* Ti3NbCo8Al4 (Pm-3m), (211) surface: DFT-PBEsol surface energy 2.72 J m⁻²
* LiBaCuGeSe4(1 0 0) surface (No. 82): r²SCAN+rVV10 surface energy 0.45 J m⁻²
* Ba2CaIrO6 (Fm-3m), (111) surface: DFT-r2SCAN surface energy 1.16 J m⁻²
* MgB2O4(1 0 0) surface (No. 15): DFT-r2SCAN surface energy 0.51 J m⁻²
* Hf3CdB4 (R-3m), (0001) surface: DFT-r2SCAN surface energy 1.59 J m⁻²
* LiGaSn2P4(1 0 1) surface (No. 82): DFT-r2SCAN (remark: may be polar) surface energy 0.77 J m⁻²
* MgCd2As2(01-11) surface (No. 164): r²SCAN+rVV10 surface energy 0.59 J m⁻²
* SrAlC2(11-20) surface (No. 166): DFT-r2SCAN surface energy 0.76 J m⁻²
* BeB2N2 (Pnnm), (120) surface: DFT-r2SCAN (remark: perhaps lowered by a distortion) surface energy 0.46 J m⁻²
* Sc6Mn3Ni6RuGa2 (C2/m), (112) surface: DFT-r2SCAN surface energy 1.85 J m⁻²
* BaCaNi3Ge2 (Pmma), (101) surface, no spin: DFT-r2SCAN surface energy 0.97 J m⁻²
* Nd2NiPtO6(0 1 1) surface (No. 14): DFT-r2SCAN surface energy 1.54 J m⁻²
* Nb4WMo2Bi(1 0 0) surface (No. 47): DFT-r2SCAN surface energy 1.94 J m⁻²
* AuZn(2-1-11) surface (No. 157): DFT-r2SCAN surface energy 0.94 J m⁻²
* antifluorite Ir2P(1 1 0) surface: DFT-r2SCAN surface energy 2.08 J m⁻²
* CdTeO2F2 (Cmcm), (100) surface: DFT-r2SCAN surface energy 0.51 J m⁻²